At the transition-state theory on HSE06-D3(BJ)//r2SCAN+rVV10 with a CCSD(T) cluster correction level, the reaction O-SiH(NMe2)2* + NH3 → O-Si(NH2)(NMe2)2* + H2 (co-reactant's ligand exchange; following O-H* + SiH(NMe2)3 → O-SiH(NMe2)2* + HNMe2; the grafted Si is bonded to one O of the surface) on OH-terminated α-cristobalite SiO<sub>2</sub>(101) with 4.9 OH nm⁻² as single silanols (computational cell spanning 1.63 nm^2) (remark: r2SCAN+rVV10 missed its lab check on barriers; a higher saddle may lie on the way) shows a log10 of the reaction rate per free site (s⁻¹) from the gas phase at 1 Torr and 100 °C of -15.4, a log10 of the reaction rate per free site (s⁻¹) from the gas phase at 1 Torr and 200 °C of -11.9, a log10 of the reaction rate per free site (s⁻¹) from the gas phase at 1 Torr and 300 °C of -9.6, a log10 of the reaction rate per free site (s⁻¹) from the gas phase at 1 Torr and 400 °C of -7.9, a base-10 logarithm of the forward reaction rate constant (s⁻¹) from the adsorbed complex at 100 °C of -13.3 and a base-10 logarithm of the forward reaction rate constant (s⁻¹) from the adsorbed complex at 200 °C of -8.1.
At the transition-state theory on RPBE//r2SCAN+rVV10 level, the reaction SiF4(g) → SiF3* + F* (dissociative adsorption; the two halves go to the two atoms of one dimer) at whichever two nearby dimer atoms give the lowest path (bare Ge and bare Ge) on clean Ge(001)-2×1 (2.56 nm² cell) (remark: r2SCAN+rVV10 missed its lab check on barriers) shows a log10 of the reaction rate per free site in s⁻¹ from the gas at 1 Torr and 300 °C of -7.2, a log10 of the reaction rate per free site in s⁻¹ from the gas at 1 Torr and 400 °C of -5.9 and a log10 of the reaction rate per free site in s⁻¹ from the gas at 1 Torr and 500 °C of -4.8.
According to transition-state theory on ωB97M-V//r2SCAN+rVV10 with a CCSD(T) cluster correction, the etch step (*C)2(*CH)CH + H(g) → (*C)2CH2 + *CH• (H• breaking the C-C dimer bond) on diamond(100)-(2×1) surface whose dimer atoms each carry one H (in-plane supercell area: 1.01 nm2) (remark: this method missed its lab check on barriers; semilocal DFT tends to lower or remove radicals' barriers) has a log10 of the reaction rate per free site (s⁻¹) from the gas at 1 Torr and 25 °C of -23.7, a log10 of the reaction rate per free site (s⁻¹) from the gas at 1 Torr and 250 °C of -11.2 and a log10 of the reaction rate per free site (s⁻¹) from the gas at 1 Torr and 600 °C of -4.5.
According to transition-state theory on HSE06-D3(BJ)//r2SCAN+rVV10 with a CCSD(T) cluster correction, the etch step (*Si)3Si(OCH3) + HCl(g) → (*Si)2SiCl(OCH3) + *SiH (HCl breaking the Si-Si back bond) on (111) surface of silicon with every outermost atom terminated by a single hydrogen atom (lateral cell size: 1.15 nm²) (remark: r2SCAN+rVV10 missed its lab check on barriers) has a log10 of the reaction rate per free site in s⁻¹ from the gas phase at 1 Torr and 25 °C of -27.1, a log10 of the reaction rate per free site in s⁻¹ from the gas phase at 1 Torr and 250 °C of -14.2, a log10 of the reaction rate per free site in s⁻¹ from the gas phase at 1 Torr and 600 °C of -7.2, a log10 k (k in s⁻¹, reaction from the adsorbed state, 25 °C) of -21.7, a log10 k (k in s⁻¹, reaction from the adsorbed state, 250 °C) of -7.0 and a log10 k (k in s⁻¹, reaction from the adsorbed state, 600 °C) of 0.8.
At the transition-state theory on rev-vdW-DF2//r2SCAN+rVV10 level, the reaction H2(g) + CH3* → H* + CH4(g) (exchange with a surface group; the molecule's H atom bonds to the surface group's C atom, and the rest of the molecule stays on the surface) at a surface In atom on otherwise unpassivated InAs(110) surface (adjacent As-H group, surface supercell of 1.57 nm²) (remark: not checked against measurements) shows a log10 of the reaction rate per free site in s⁻¹ from the gas at 1 Torr and 400 °C of -5.8, a log10 of the reaction rate per free site in s⁻¹ from the gas at 1 Torr and 550 °C of -4.2 and a log10 of the reaction rate per free site in s⁻¹ from the gas at 1 Torr and 700 °C of -3.0.
At the transition-state theory on rev-vdW-DF2//r2SCAN+rVV10 level, the reaction O-H* + WF6 → O-WF5* + HF (first ligand exchange) on (0001) surface of β-Si<sub>3</sub>N<sub>4</sub> covered with OH (6.0 nm⁻²) and NH (6.0 nm⁻²) (computational cell spanning 1.50 nm^2) (remark: r2SCAN+rVV10 missed its lab check on barriers; a lower path may exist) shows a log10 of the reaction rate per free site (s⁻¹) from the gas phase at 1 Torr and 100 °C of -8.2, a log10 of the reaction rate per free site (s⁻¹) from the gas phase at 1 Torr and 200 °C of -6.3, a log10 of the reaction rate per free site (s⁻¹) from the gas phase at 1 Torr and 300 °C of -5.1 and a log10 of the reaction rate per free site (s⁻¹) from the gas phase at 1 Torr and 400 °C of -4.2.
At the transition-state theory on RPBE//r2SCAN+rVV10 level, the reaction O-GaCl2* + H2O → O-GaCl(OH)* + HCl (co-reactant's ligand exchange; following O-H* + GaCl3 → O-GaCl2* + HCl; the grafted Ga is bonded to one O and one OH of the surface) on hydroxylated cubic bixbyite In<sub>2</sub>O<sub>3</sub>(111) with 3.4 bridging OH groups per nm² (1.78 nm² simulation cell) (remark: r2SCAN+rVV10 missed its lab check on barriers; a lower path may exist; the barrier may be largely the molecule's release from another site; the products lie above the transition state) shows a log10 of the reaction rate per free site in s⁻¹ from the gas at 1 Torr and 200 °C of -2.3, a log10 of the reaction rate per free site in s⁻¹ from the gas at 1 Torr and 300 °C of -1.3, a log10 of the reaction rate per free site in s⁻¹ from the gas at 1 Torr and 400 °C of -0.6, a log10 of the surface reaction rate constant in s⁻¹, starting from the adsorbed state, at 100 °C of 2.1, a log10 of the surface reaction rate constant in s⁻¹, starting from the adsorbed state, at 200 °C of 4.7 and a log10 of the surface reaction rate constant in s⁻¹, starting from the adsorbed state, at 300 °C of 6.3.
According to transition-state theory on r2SCAN+rVV10, the reaction NH3 → NH2* + H* (dissociative adsorption) on bare Al(111) (1.10 nm² cell) (remark: this method missed its lab check on barriers) has a log10 of the reaction rate per free site in s⁻¹ from the gas at 1 Torr and 100 °C of -3.2, a log10 of the reaction rate per free site in s⁻¹ from the gas at 1 Torr and 200 °C of -1.9, a log10 of the reaction rate per free site in s⁻¹ from the gas at 1 Torr and 300 °C of -1.1, a log10 of the reaction rate per free site in s⁻¹ from the gas at 1 Torr and 400 °C of -0.4, a log10 of the surface reaction rate constant in s⁻¹, starting from the adsorbed state, at 100 °C of -2.6 and a log10 of the surface reaction rate constant in s⁻¹, starting from the adsorbed state, at 200 °C of 0.6.
According to transition-state theory on r2SCAN+rVV10, the reaction SiCl2(g) + CH3* → CH2(SiHCl2)* (insertion in a surface bond) at a surface Si atom on otherwise hydrogen-covered (11-20) face of 4H-SiC (H adsorbed on a neighboring C atom, simulation cell of 1.07 nm²) (remark: not checked against measurements; a higher saddle may lie on the way) has a log10 of the reaction rate per free site (s⁻¹) from the gas phase at 1 Torr and 1100 °C of -3.2, a log10 of the reaction rate per free site (s⁻¹) from the gas phase at 1 Torr and 1350 °C of -2.3, a log10 of the reaction rate per free site (s⁻¹) from the gas phase at 1 Torr and 1600 °C of -1.7, a base-10 logarithm of the forward reaction rate constant (s⁻¹) from the adsorbed complex at 1100 °C of 5.5, a base-10 logarithm of the forward reaction rate constant (s⁻¹) from the adsorbed complex at 1350 °C of 6.6 and a base-10 logarithm of the forward reaction rate constant (s⁻¹) from the adsorbed complex at 1600 °C of 7.4.
According to transition-state theory on rev-vdW-DF2//r2SCAN+rVV10, the etch step SF6(g) → 3 F (each on 1 Ni) + SF3 (near the surface, with no covalent bond to it), where the SF3 is held as a cation (SF6 breaking its S-F bond) on bare Ni(111) (0.83 nm² cell) (remark: not checked against measurements) has a log10 of the reaction rate per free site (s⁻¹) from the gas at 1 Torr and 25 °C of 1.8, a log10 of the reaction rate per free site (s⁻¹) from the gas at 1 Torr and 250 °C of 2.7, a log10 of the reaction rate per free site (s⁻¹) from the gas at 1 Torr and 600 °C of 3.5, a log10 of the surface reaction rate constant in s⁻¹ at 25 °C, from the adsorbed state of 9.6 and a log10 of the surface reaction rate constant in s⁻¹ at 250 °C, from the adsorbed state of 11.3.
At the transition-state theory on r2SCAN+rVV10 level, the ligand transfer F* + GeCl4 → Cl* + GeFCl3, which hands Cl to a top Hf atom (originally bonded to 5 F and 1 O) on amorphous-phase HfO<sub>2</sub>, θ(F) = 6.7 nm⁻² (in-plane supercell area: 1.19 nm2) (remark: this method missed its lab check on barriers; one patch of a glass that a learned potential made; the barrier may be largely the molecule's release from another site; the products lie above the transition state; the surface is metastable, as it has a lower form) shows a log10 of the reaction rate per free site (s⁻¹) from the gas at 1 Torr and 150 °C of -2.1, a log10 of the reaction rate per free site (s⁻¹) from the gas at 1 Torr and 250 °C of -1.6, a log10 of the reaction rate per free site (s⁻¹) from the gas at 1 Torr and 350 °C of -1.3, a log10 of the surface reaction rate constant in s⁻¹ at 150 °C, from the adsorbed state of 1.2, a log10 of the surface reaction rate constant in s⁻¹ at 250 °C, from the adsorbed state of 3.2 and a log10 of the surface reaction rate constant in s⁻¹ at 350 °C, from the adsorbed state of 4.5.
According to transition-state theory on r2SCAN+rVV10, the etch step (*GeH)(*Si)2Si(OH) + HBr(g) → (*GeH)(*Si)SiBr(OH) + *SiH (HBr breaking the Si-Si back bond) on Si<sub>0.5</sub>Ge<sub>0.5</sub>(100) with Si–Ge dimers carrying OH on Si and H on Ge, on alternate sides of the row (initial Si coordination: O at 1.66, Si at 2.35, Si at 2.37, Ge at 2.47 Å, lateral cell area 1.22 nm²) (remark: this method missed its lab check on barriers; a lower path may exist; one random arrangement of the alloy; other bonds change too) has a log10 of the reaction rate per free site (s⁻¹) from the gas at 1 Torr and 25 °C of -13.3, a log10 of the reaction rate per free site (s⁻¹) from the gas at 1 Torr and 250 °C of -6.4, a log10 of the reaction rate per free site (s⁻¹) from the gas at 1 Torr and 600 °C of -2.7, a log10 of the surface reaction rate constant in s⁻¹ at 25 °C, from the adsorbed state of -10.2, a log10 of the surface reaction rate constant in s⁻¹ at 250 °C, from the adsorbed state of -0.4 and a log10 of the surface reaction rate constant in s⁻¹ at 600 °C, from the adsorbed state of 4.9.
According to transition-state theory on RPBE//r2SCAN+rVV10, the reaction H2(g) + CH3* → H* + CH4(g) (exchange with a surface group; the molecule's H atom bonds to the surface group's C atom, and the rest of the molecule stays on the surface) at a surface In atom on otherwise unpassivated InN(11-20) surface (adjacent N-H group, surface supercell of 1.40 nm²) (remark: not checked against measurements) has a log10 of the reaction rate per free site in s⁻¹ from the gas at 1 Torr and 400 °C of -7.3, a log10 of the reaction rate per free site in s⁻¹ from the gas at 1 Torr and 550 °C of -5.4 and a log10 of the reaction rate per free site in s⁻¹ from the gas at 1 Torr and 700 °C of -4.0.